| formula | symmetry | system | functional | remark | defect formation energy [eV] |
|---|---|---|---|---|---|
| Rb₂Li₄SbBi | #25 | neutral missing Rb atom (site 2 of 2), 32-atom cell, from the pure elements | SevenNet-0 (machine-learned potential) | - | 1.0 |
| In5GaTeSe5 | P3m1 | neutral In vacancy (site 1 of 5), 36-atom cell, from the pure elements | rVV10 | - | 1.7 |
| VRu₂Zn | #123 | neutral vanadium antisite on the Ru site, 32-atom cell, from the pure elements | DFT (PBEsol) | - | 0.5 |
| SnGe₄Si | #8 | neutral Sn antisite on the Ge site (site 8 of 8), 36-atom cell, from the pure elements | optB88-vdW | doubtful: it includes the strain energy of another functional's geometry | 0.4 |
| YbRu2Si2 | I4/mmm | neutral Ru vacancy, 25-atom cell, from the pure elements | hybrid DFT (HSE06) | doubtful: it includes the strain energy of another functional's geometry | 2.8 |
| Zn₄Se₃Te | #121 | neutral Zn antisite on the Te site, 32-atom cell, from the pure elements | PET-OMat-S (machine-learned potential) | - | 3.3 |
| La₂Pt₄Ga₃Si | #115 | neutral Si antisite on the Ga site (4-fold site), 30-atom cell, from the pure elements | DFT (r2SCAN) | - | -0.3 |
| Hf₃NbS₈ | #164 | neutral missing S atom (site 2 of 4), 36-atom cell, from the pure elements | rVV10 | - | 1.9 |
| Ti₃Ir₂NiInAl₂ | #38 | neutral Al antisite on the Ir site, 27-atom cell, from the pure elements | r2SCAN+rVV10 | doubtful: it includes the strain energy of another functional's geometry | 1.7 |
| Au₄In₄Sn₃Sb | #1 | neutral missing Au atom (next to 5 In and 3 Sn), 36-atom cell, from the pure elements | hybrid DFT (HSE06) | doubtful: it includes the strain energy of another functional's geometry | 1.0 |
| LaHfCo₁₀ | #47 | neutral interstitial La, 24-atom cell, from the pure elements | PET-OMat-S (machine-learned potential) | - | 3.7 |
| Fe2ZnAl | I4/mmm | neutral Fe-on-Al antisite, 36-atom cell, from the pure elements | PET-OMat-S (machine-learned potential) | - | 0.7 |
| AgHgF₆ | #2 | neutral missing F atom (site 3 of 3), 32-atom cell, from the pure elements | hybrid DFT (HSE06) | doubtful: it includes the strain energy of another functional's geometry | -0.5 |
| BaOsTeO₆ | #149 | neutral missing O atom, 27-atom cell, from the pure elements | DFT (r2SCAN) | - | 3.4 |
| AgTl3Te2 | P21/c | neutral Te-on-Tl antisite (8-fold site), 24-atom cell, from the pure elements | hybrid DFT (HSE06) | doubtful: it includes the strain energy of another functional's geometry | 1.4 |
| Be₁₂W | #139 | neutral missing Be atom (10-fold site), 52-atom cell, Be-rich | hybrid DFT (HSE06) | doubtful: it includes the strain energy of another functional's geometry | 1.6 |
| K₂TeI₄ | #139 | neutral missing K atom, 28-atom cell, from the pure elements | DFT (LDA) | doubtful: it includes the strain energy of another functional's geometry | 3.4 |
| Ge6SSe3Te2 | P1 | neutral Ge-on-Se antisite (site 1 of 3), 36-atom cell, from the pure elements | DFT (r2SCAN) | doubtful: it includes the strain energy of another functional's geometry | 1.5 |
| Ga₄AlP₃As₂ | #8 | neutral Al antisite on the As site (next to 2 Al and 2 Ga), 30-atom cell, from the pure elements | SevenNet-l3i5 (machine-learned potential) | - | 2.4 |
| MgLaSn | #194 | neutral Sn antisite on the Mg site, 36-atom cell, from the pure elements | hybrid DFT (HSE06) | doubtful: it includes the strain energy of another functional's geometry | 0.2 |
| TaMn₃ | #156 | neutral missing Mn atom (site 2 of 5), 36-atom cell, Ta-rich | PET-OMat-S (machine-learned potential) | not the ground state | 2.2 |
| Ag₂CuTiS₄ | #121 | neutral missing Ti atom, 40-atom cell, from the pure elements | r2SCAN+D3(BJ)-ATM | - | 6.9 |
| Ga₃AlAs₄ | #25 | neutral Al antisite on the Ga site (site 2 of 2), 32-atom cell, from the pure elements | AM05 | doubtful: it includes the strain energy of another functional's geometry | -0.1 |
| Zr₆AuSn | #200 | neutral Sn antisite on the Au site, 32-atom cell, from the pure elements | hybrid DFT (HSE06) | doubtful: it includes the strain energy of another functional's geometry | -0.1 |